Calculated properties

Crystal  Case  Theory  Remark  Result
gaseous GeCl2(NH2)2⁻  doublet, anion of: diaminodichlorogermane  ωB97X-D3(BJ)  -  charge on the Ge atom from Hirshfeld population analysis (HPA) 0.24 e; charge on each chlorine atom by Hirshfeld partitioning -0.42 e; charge on each amido ligand (Hirshfeld) -0.21 e; unpaired spin population on germanium from Hirshfeld analysis 0.53; Hirshfeld spin population per Cl atom 0.13; Hirshfeld spin population ρs of each NH₂ ligand 0.10
gaseous GeMe2Cl⁺  singlet, cation of: chlorodimethylgermanium  ωB97X-D3(BJ)  -  charge on the Ge atom from Hirshfeld population analysis (HPA) 0.71 e; Hirshfeld charge on each CH3 ligand 0.14 e; charge on the Cl atom from Hirshfeld population analysis (HPA) 0.02 e
gaseous GeH3(OiPr)⁺  doublet, cation of: isopropoxygermane  ωB97X-D3(BJ)  -  charge on the Ge atom from Hirshfeld population analysis (HPA) 0.51 e; Hirshfeld charge on each terminal H atom bonded to the central Ge -0.01 e; total Hirshfeld charge of the OCH(CH₃)₂ fragment 0.50 e; unpaired spin population on germanium from Hirshfeld analysis 0.02; Hirshfeld ρs per terminal H at the central Ge 0.02; Hirshfeld spin on the isopropoxo ligand 0.95
gaseous GeMe(OH)3⁺  doublet, cation of: trihydroxy(methyl)germane  ωB97X-D3(BJ)  -  charge on the Ge atom from Hirshfeld population analysis (HPA) 0.75 e; Hirshfeld (stockholder) charge of the coordinated methyl group 0.33 e; Hirshfeld partial charge of each hydroxide ligand -0.03 e; unpaired spin population on germanium from Hirshfeld analysis 0.13; methyl Hirshfeld spin population 0.63; spin population of each hydroxido ligand (Hirshfeld) 0.08
gaseous GeMe3F  name: fluorotrimethylgermane  ωB97X-D3(BJ)  -  charge on the Ge atom from Hirshfeld population analysis (HPA) 0.48 e; Hirshfeld charge on each CH3 ligand -0.07 e; charge on the F atom from Hirshfeld population analysis (HPA) -0.28 e
gaseous GeH3  name: germyl radical  ωB97X-D3(BJ)  -  charge on the Ge atom from Hirshfeld population analysis (HPA) 0.17 e; charge on each hydrogen atom by Hirshfeld partitioning -0.06 e; unpaired spin population on germanium from Hirshfeld analysis 0.85; Hirshfeld spin population per H atom 0.05
gaseous GeCl3Br⁺  doublet, cation of: bromotrichlorogermane  ωB97X-D3(BJ)  -  charge on the Ge atom from Hirshfeld population analysis (HPA) 0.49 e; lowest Cl Hirshfeld atomic charge 0.04 e; highest q_Hirshfeld among the Cl atoms 0.11 e; charge on the Br atom from Hirshfeld population analysis (HPA) 0.32 e; unpaired spin population on germanium from Hirshfeld analysis 0.01; lowest Hirshfeld spin population on a single Cl atom 0.00
gaseous GeMe2F  name: fluorodimethylgermanium  ωB97X-D3(BJ)  -  charge on the Ge atom from Hirshfeld population analysis (HPA) 0.38 e; Hirshfeld charge on each CH3 ligand -0.06 e; charge on the F atom from Hirshfeld population analysis (HPA) -0.27 e; unpaired spin population on germanium from Hirshfeld analysis 0.70; Hirshfeld spin on each CH₃ ligand 0.12; unpaired spin population on fluorine from Hirshfeld analysis 0.06
gaseous GeH2(OMe)  name: dihydrido(methoxo)germanium  ωB97X-D3(BJ)  -  charge on the Ge atom from Hirshfeld population analysis (HPA) 0.29 e; algebraically smallest Hirshfeld (stockholder) charge on one hydrogen atom bound solely to the central germanium -0.06 e; highest Hirshfeld charge on a terminal H atom bonded to the central Ge -0.05 e; Hirshfeld charge on the methoxy ligand -0.19 e; unpaired spin population on germanium from Hirshfeld analysis 0.72; lowest Hirshfeld spin population among terminal H ligands on the Ge center 0.07
gaseous GeF(NH2)3⁺  doublet, cation of: triaminofluorogermane  ωB97X-D3(BJ)  -  charge on the Ge atom from Hirshfeld population analysis (HPA) 0.70 e; charge on the F atom from Hirshfeld population analysis (HPA) -0.19 e; Hirshfeld charge of the most electron-rich amido ligand 0.04 e; highest Hirshfeld charge on an NH2 ligand 0.23 e; unpaired spin population on germanium from Hirshfeld analysis 0.01; unpaired spin population on fluorine from Hirshfeld analysis 0.00
gaseous GeF4(PMe3)⁺  doublet, in loosely held pieces, cation of: tetrafluoro(trimethylphosphine)germanium  ωB97X-D3(BJ)  -  charge on the Ge atom from Hirshfeld population analysis (HPA) 0.79 e; lowest F Hirshfeld atomic charge -0.19 e; highest q_Hirshfeld among the F atoms -0.17 e; unpaired spin population on germanium from Hirshfeld analysis 0.01; lowest Hirshfeld spin population on a single F atom 0.00; maximum Hirshfeld atomic spin population for F 0.01
gaseous GeMe3(SiCl3)  name: trimethyl(trichlorosilyl)germane  ωB97X-D3(BJ)  -  charge on the Ge atom from Hirshfeld population analysis (HPA) 0.30 e; Hirshfeld charge on each CH3 ligand -0.07 e; Hirshfeld charge on the trichlorosilyl ligand -0.11 e
gaseous GeCpCl3⁻  doublet, anion of: trichloro(cyclopentadienyl)germane  ωB97X-D3(BJ)  -  charge on the Ge atom from Hirshfeld population analysis (HPA) 0.27 e; Hirshfeld charge on the Cp ligand -0.32 e; lowest Cl Hirshfeld atomic charge -0.37 e; highest q_Hirshfeld among the Cl atoms -0.27 e; unpaired spin population on germanium from Hirshfeld analysis 0.43; Cp spin population (Hirshfeld) 0.08
gaseous GeHBr2⁻  singlet, anion of: dibromogermyl radical  ωB97X-D3(BJ)  -  charge on the Ge atom from Hirshfeld population analysis (HPA) -0.08 e; charge on the H atom from Hirshfeld population analysis (HPA) -0.14 e; charge on each bromine atom by Hirshfeld partitioning -0.39 e
gaseous GeMe3(NCO)  name: (isocyanato)trimethylgermane  ωB97X-D3(BJ)  -  charge on the Ge atom from Hirshfeld population analysis (HPA) 0.49 e; Hirshfeld charge on each CH3 ligand -0.06 e; Hirshfeld charge on the isocyanato ligand -0.30 e
gaseous Ge(O)H2⁺  doublet, cation of: dihydridooxogermanium  ωB97X-D3(BJ)  the ion is at best metastable  charge on the Ge atom from Hirshfeld population analysis (HPA) 0.89 e; charge on the O atom from Hirshfeld population analysis (HPA) -0.04 e; charge on each hydrogen atom by Hirshfeld partitioning 0.08 e; unpaired spin population on germanium from Hirshfeld analysis 0.02; unpaired spin population on oxygen from Hirshfeld analysis 0.94; Hirshfeld spin population per H atom 0.02
gaseous GeMe2(OMe)  name: methoxodimethylgermanium  ωB97X-D3(BJ)  -  charge on the Ge atom from Hirshfeld population analysis (HPA) 0.34 e; lowest Hirshfeld charge on a single methyl ligand -0.08 e; most positive Hirshfeld partial charge among the CH3 ligands -0.06 e; Hirshfeld charge on the methoxy ligand -0.20 e; unpaired spin population on germanium from Hirshfeld analysis 0.68; lowest Hirshfeld spin population among the CH3 ligands 0.10
gaseous GeN  name: germanium mononitride  ωB97X-D3(BJ)  -  charge on the Ge atom from Hirshfeld population analysis (HPA) 0.36 e; charge on the N atom from Hirshfeld population analysis (HPA) -0.36 e; unpaired spin population on germanium from Hirshfeld analysis 0.15; unpaired spin population on nitrogen from Hirshfeld analysis 0.84
gaseous GeF(NH2)2⁻  singlet, anion of: diamidofluorogermanium  ωB97X-D3(BJ)  -  charge on the Ge atom from Hirshfeld population analysis (HPA) -0.01 e; charge on the F atom from Hirshfeld population analysis (HPA) -0.40 e; charge on each amido ligand (Hirshfeld) -0.30 e
gaseous GeBr3⁺  singlet, cation of: tribromogermyl radical  ωB97X-D3(BJ)  -  charge on the Ge atom from Hirshfeld population analysis (HPA) 0.54 e; charge on each bromine atom by Hirshfeld partitioning 0.15 e
gaseous GeMeCl3⁻  doublet, anion of: trichloro(methyl)germane  ωB97X-D3(BJ)  -  charge on the Ge atom from Hirshfeld population analysis (HPA) 0.22 e; Hirshfeld (stockholder) charge of the coordinated methyl group -0.17 e; lowest Cl Hirshfeld atomic charge -0.39 e; highest q_Hirshfeld among the Cl atoms -0.28 e; unpaired spin population on germanium from Hirshfeld analysis 0.47; methyl Hirshfeld spin population 0.07
gaseous Ge(NHMe)(NEtMe)⁻  doublet, anion of: (ethylmethylamido)(methylamido)germanium  ωB97X-D3(BJ)  the ion is at best metastable  charge on the Ge atom from Hirshfeld population analysis (HPA) -0.24 e; Hirshfeld charge on the methylamido ligand -0.34 e; NMeEt ligand charge (Hirshfeld) -0.42 e; unpaired spin population on germanium from Hirshfeld analysis 0.77; Hirshfeld spin population on the methylamido ligand 0.10; Hirshfeld spin population on the NEtMe ligand 0.13
gaseous GeH2(OMe)2⁻  doublet, anion of: dimethoxygermane  ωB97X-D3(BJ)  the ion is at best metastable  charge on the Ge atom from Hirshfeld population analysis (HPA) 0.13 e; Hirshfeld charge on each terminal H atom bonded to the central Ge -0.12 e; partial charge on each coordinated methoxy group in the Hirshfeld scheme -0.44 e; unpaired spin population on germanium from Hirshfeld analysis 0.59; lowest Hirshfeld spin population among terminal H ligands on the Ge center 0.02; highest Hirshfeld spin population on one terminal hydrogen atom bound to the central germanium 0.03
gaseous GeMe2(vinyl)  name: dimethyl(vinyl)germanium  ωB97X-D3(BJ)  -  charge on the Ge atom from Hirshfeld population analysis (HPA) 0.28 e; Hirshfeld charge on each CH3 ligand -0.08 e; net charge on the vinyl ligand from Hirshfeld population analysis -0.11 e; unpaired spin population on germanium from Hirshfeld analysis 0.71; Hirshfeld spin on each CH₃ ligand 0.08; net spin population on the vinyl moiety from Hirshfeld partitioning 0.12